DFT results

crystal; space group; method; theoretical band gap [eV]
zinc-blende BePo; F-43m; hybrid DFT (HSE06); 2.21